According to GGA-PBE, strontium metagermanate (R32, No. 155) (at 5 GPa) has an electron effective mass of 0.36 m_e.